Simulation summary

formula, system, functional, remark, result
O vacancy in the vicinity of the a-In3GaZn2O8/a-Al2O3 interface, "0.1 Å into the amorphous In3GaZn2O8 from interface 1, at a site bonded to 1 Al + 1 Ga + 1 In", HISS, one site in one model; one charge is only metastable; the glass itself may hold the carrier; a lower structure may be missing; the same calculation in HSE06 missed its lab check, transition level above valence band of amorphous In3GaZn2O8 (+2/0) 3.62 eV
O vacancy with added NH near the a-HfO2/a-In3GaZn2O8 interface, 0.5 Å into the amorphous In3GaZn2O8 from interface 1, HISS, one site in one model; a metastable level in HSE06; the glass itself may hold the carrier; the passivant doesn't stay bonded at the defect; the same calculation in HSE06 missed its lab check, transition level above valence band of amorphous In3GaZn2O8 (+1/0) 0.96 eV